First-principles data

formula; case; functional; remark; O 1s core-level binding energy (CLBE, from the surface's pre-adsorption vacuum level, aligned to one measured peak) [eV]; O 1s BE shift from the substrate signal [eV]
HfO₂(1̄11) (monoclinic, hydroxylated, 2.3 terminal OH nm⁻² + 2.3 bridging OH nm⁻²); O atom (bonded to C, and to Hf of the surface) of intact adsorbed RuCpEt(CO)2, coverage 0.76 per nm²; PBEsol ΔSCF on r²SCAN+rVV10 geometries; its lab check passed, but had no case like this; 538.67; 3.32
α-cristobalite SiO2(101) with 4.9 single silanols per nm²; "O atom (in CHMnO2; bonded to C and Mn) of the adsorbed product of the step O-Mn(EtCp)* + HCOOH → O-Mn(O2CH)* + EtCpH (earlier: Mn(EtCp)2 binds at O-H and loses EtCp as EtCpH), coverage 0.61 per nm²"; HSE06 ΔSCF on r²SCAN+rVV10 geometries; "its lab check passed, but had no case like this; the product may have lower forms"; 538.01; 0.06